Computed values

1. Ti3Rh2Pd2 (space group C2/m, #12): r2SCAN ε2 at 3 eV excluding the intraband (Drude) term 26, ε2 at 5 eV excluding the intraband (Drude) term 10
2. TbPtSi (space group Pnma, #62): r2SCAN ε2 at 0.5 eV excluding the intraband (Drude) term 39, ε2 at 0.75 eV excluding the intraband (Drude) term 25, ε2 at 1 eV excluding the intraband (Drude) term 18, ε2 at 1.25 eV excluding the intraband (Drude) term 18, ε2 at 1.5 eV excluding the intraband (Drude) term 20, ε2 at 2 eV excluding the intraband (Drude) term 14
3. LaYCuSi3 (space group Fmmm, #69): r2SCAN ε2 at 0.5 eV excluding the intraband (Drude) term 39, ε2 at 0.75 eV excluding the intraband (Drude) term 13, ε2 at 1 eV excluding the intraband (Drude) term 12, ε2 at 1.25 eV excluding the intraband (Drude) term 20, ε2 at 1.5 eV excluding the intraband (Drude) term 26, ε2 at 2 eV excluding the intraband (Drude) term 20
4. Ti5Zn3 (space group P4/mmm): r2SCAN ε2 at 0.5 eV excluding the intraband (Drude) term 27, ε2 at 0.75 eV excluding the intraband (Drude) term 27, ε2 at 1 eV excluding the intraband (Drude) term 30, ε2 at 1.25 eV excluding the intraband (Drude) term 31, ε2 at 1.5 eV excluding the intraband (Drude) term 32, ε2 at 2 eV excluding the intraband (Drude) term 26